DFT results

| formula | case | theory | remark | segregation energy for the energetically preferred site, interstitial solute in bulk RuAl as reference (negative = stable segregation) [eV] |
|---|---|---|---|---|
| F interstitial at the Σ3 (111)[1-10] symmetric tilt grain boundary in CsCl-type RuAl | area per solute atom of 0.62 nm² | RPBE | not checked against measurements | -2.44 |
| interstitial O at the RuAl(110)/Si-terminated 3C-SiC(111) interface | Γ = 1/1.64 atoms/nm², 13:20 interface supercell, twisted by 16.1°, SiC lattice strained 0.8% and -1.3% | r2SCAN meta-GGA | not checked against measurements; an idealized interface, with no sites tried inside the SiC | -2.63 |
| H in an interstitial site at the commensurate RuAl(110)/TiN(111) interface with N termination on the TiN side | Γ = 1/1.64 atoms/nm², 13:21 interface supercell, twisted by 11.3°, TiN lattice strained 1.7% and -1.2% | GGA-PBEsol | not checked against measurements; an idealized interface, with no sites tried inside the TiN | -0.24 |
| interstitial O at the metastable form of the coincidence interface of RuAl(110) with O-terminated α-quartz SiO2(0001) | Γ = 1/1.26 atoms/nm², 10:6 interface supercell, twisted by 0°, SiO₂ lattice strained 1.1% and -1% | GGA-PBEsol | not checked against measurements; an idealized interface, with no sites tried inside the SiO2; the partner has distorted; the clean interface may be only metastable; the interface was relaxed in a higher electronic state | -2.71 |
| nitrogen incorporated interstitially at the coincidence phase boundary between (110)-oriented RuAl and (0001)-oriented titanium | 1 solute per 1.26 nm², 10:18 surface unit cell match, twist angle 5.3°, Ti strain -2.2% and -4.2% | r2SCAN meta-GGA | not checked against measurements; an idealized interface, with no sites tried inside the Ti | -2.44 |